| formula | symmetry | functional | V/N [Å³/atom] |
|---|---|---|---|
| Sr2CoSe4 | Pnma | r²SCAN | 26.0 |
| Fe4Mo3O14 | P42/mnm | r2SCAN+U | 11.1 |